DFT results

sanmartinite (WZnO4), +3% shear strain between [100] and [010]
functional: PBE
mean distance to the nearest neighbour: 1.889 Å
shortest distance from Zn to its first shell of neighbours: 2.054 Å
longest distance from Zn to its first shell of neighbours: 2.336 Å